Formula; Space group; Method; Remark; Result
HfIr5Al4; #123; PET-OMat-S (machine-learned potential); -; lowest optical phonon at the zone centre (negative if imaginary) 47.61 cm⁻¹
PbSnSSe; #166; MACE-MPA-0 (machine-learned potential); -; lowest optical phonon at the zone centre (negative if imaginary) 16.49 cm⁻¹
ScCuSnS3; #36; MACE-MPA-0 (machine-learned potential); -; lowest optical phonon at the zone centre (negative if imaginary) 28.08 cm⁻¹
Nb2CoAl3; #194; DFT-PBEsol; -; lowest optical phonon at the zone centre (negative if imaginary) 100.0 cm⁻¹
ScTi3In3; #176; DFT-PBEsol; -; lowest optical phonon at the zone centre (negative if imaginary) 74.94 cm⁻¹
ordered Cd0.4Hg0.6S0.4Te0.6; #160; DFT-PBEsol; -; lowest optical phonon at the zone centre (negative if imaginary) 16.53 cm⁻¹
WTi2VO8; #65; DFT-PBEsol; not the ground state; lowest optical phonon at the zone centre (negative if imaginary) 109.4 cm⁻¹
IrAlO4; #65; MACE-MPA-0 (machine-learned potential); -; lowest optical phonon at the zone centre (negative if imaginary) 106.7 cm⁻¹
Ca2Zr3O8; #12; SevenNet-l3i5 (machine-learned potential); -; lowest optical phonon at the zone centre (negative if imaginary) 99.48 cm⁻¹
Hf4AuS8; #216; PET-OMat-S (machine-learned potential); -; lowest optical phonon at the zone centre (negative if imaginary) 56.18 cm⁻¹
SrHN; #107; DFT-PBEsol; -; lowest optical phonon at the zone centre (negative if imaginary) 211.3 cm⁻¹
VTa2NbC4; #166; PET-MAD-S 1.6 (machine-learned potential); -; lowest optical phonon at the zone centre (negative if imaginary) 83.01 cm⁻¹
IrNiCu2; #99; SevenNet-l3i5 (machine-learned potential); -; lowest optical phonon at the zone centre (negative if imaginary) 83.46 cm⁻¹
Na2LiRhH6; #225; DFT-PBEsol; -; "lowest optical phonon at the zone centre (negative if imaginary) 165.3 cm⁻¹; mean electronic relative permittivity 4.297; long-wavelength refractive index (mean over directions) 2.073; birefringence (extraordinary less ordinary index) 0.000"
MoTlOI4; #5; rVV10; not the ground state; lowest optical phonon at the zone centre (negative if imaginary) 34.67 cm⁻¹
V3Cr4; R3m; SevenNet-l3i5 (machine-learned potential); -; lowest optical phonon at the zone centre (negative if imaginary) 162.6 cm⁻¹